Calculated properties

| Compound | Symmetry | Case | Theory | Work function [eV] |
|---|---|---|---|---|
| La2Cu2Te | R-3m | (01-18) surface | DFT (r2SCAN) | 3.47 |
| Au$_{2}$IrBa$_{2}$ (150) | Cmcm, #63 | - | DFT (r2SCAN) | 2.45 |
| Sc2Zr3Pb2B8 | P-6m2 | (0001) surface | DFT (r2SCAN) | 4.40 |
| ReW$_{2}$CsTe$_{3}$ (10$\bar{1}$) | P2$_{1}$/m, #11 | - | r2SCAN+rVV10 | 2.48 |
| Ir$_{2}$Ca$_{3}$ (3$\bar{1}$$\bar{2}$4) | R$\bar{3}$, #148 | - | DFT (r2SCAN) | 2.93 |
| Mg2Ag3Ga | Cmmm | (121) surface | DFT (r2SCAN) | 4.23 |
| PtFe$_{3}$ (111) | Pm$\bar{3}$n, #223 | - | DFT (r2SCAN) | 4.26 |
| Zr$_{2}$SrN$_{3}$ (0001) | P$\bar{3}$m1, #164 | - | DFT (r2SCAN) | 3.20 |
| SnGe2 | Imma | (011) surface | DFT (r2SCAN) | 4.58 |
| NiTaB$_{2}$ (100) | Pnma, #62 | NM calculation | DFT (r2SCAN) | 4.33 |
| Al$_{7}$Rh$_{5}$Sc (130) | Imm2, #44 | - | DFT (PBEsol) | 4.39 |
| Re$_{5}$WSc$_{3}$ (011) | Imma, #74 | - | DFT (r2SCAN) | 3.84 |